At the DFT (r2SCAN) level, barium titanate in P4mm (tetragonal perovskite structure, in tension along [101], other stresses relaxed) (remark: in r2SCAN the structure is unstable, or nearly so, even before it's strained) shows a [010] lateral strain at a longitudinal tensile strain of 1% of -0.4 %, a [010] lateral strain at a longitudinal tensile strain of 1.38% of -0.5 %, a [010] lateral strain at a longitudinal tensile strain of 1.75% of -0.7 %, a [010] lateral strain at a longitudinal tensile strain of 2.5% of -1.0 %, a [010] lateral strain at a longitudinal tensile strain of 5% of -2.0 % and a [010] lateral strain at a longitudinal tensile strain of 7.5% of -3.0 %.